Calculated properties

SrMgSbF (P4/nmm), Li on Mg's site by DD-RSH-CAM → transition level above valence band (0/-1) 0.03 eV, transition level below conduction band (0/-1) 1.94 eV
wurtzite-stannite CZTS (010) surface, top layer 2 S, then 2 Cu, from the bulk band edges by HSE06 → ionization energy 5.69 eV; vs measured: Cu2ZnSnS4 (I-4): ionisation energy = 5.28 eV (single crystal, XPS)
C12H18Br4 (Cc), H vacancy, site 4a at 0.39 0.4 0.06 by r2SCAN+rVV10 with HSE06 band edges (remark: further charges may be stable) → unpaired electrons (charge +1) 0.00, unpaired electrons (charge 0) 1, unpaired electrons (charge -1) 0.00
diamond cubic silicon, defect pair of interstitial Li and a vacancy (Liᵢ–V_Si) by r²SCAN → binding energy (positive if they attract) (v_Si(0) + Li_i(+1) → v_Si–Li_i(+1)) 0.61 eV
Y7Rh3 (P63mc), (0001) surface, ending in half a plane of Y over 3 Y by r²SCAN → work function 2.95 eV
ordered Ag₂Te₀.₅Se₂.₅ (101) surface (I4/m), top layer Ag, then Se, Ag and Se by r²SCAN → work function 5.23 eV
fergusonite yttrium tantalate (C2/c), Y vacancy (V_Y), in the growth that favours it most by r2SCAN with HSE06 band edges → formation energy with Fermi level at valence band top (charge +2) 3.83 eV, formation energy with Fermi level at valence band top (charge -1) 7.97 eV, formation energy with Fermi level at valence band top (charge -2) 9.19 eV, formation energy with Fermi level at valence band top (charge -3) 10.57 eV
ScWN₃ (R3c), W vacancy (V_W) by r2SCAN with HSE06 band edges (remark: further charges may be stable) → transition level above valence band (+2/-6) 1.82 eV, transition level below conduction band (+2/-6) 0.62 eV
Ag₁₀Si₃S₁₁ (P1̄), Cr-for-Ag substitution (Cr_Ag), site 2i at 0.01 0.27 0.31, in the growth that favours it most by r2SCAN with HSE06 band edges → formation energy with Fermi level in mid gap 1.54 eV
magnesium germanium phosphide (MgGeP₂) (I4̄2d), Mg vacancy diffusion, ion charge: 2, path: the easiest by r2SCAN on a learned potential's paths → migration barrier 0.64 eV
B2 TiRh (Pm-3m), (111) surface, ending in half a plane of Rh over Ti by r²SCAN → work function 3.84 eV
ordered CdSe₀.₂S₀.₈ (R3m), Se vacancy (V_Se), in the growth that favours it most by r2SCAN+rVV10 with HSE06 band edges (remark: further charges may be stable) → formation energy with Fermi level in mid gap 0.84 eV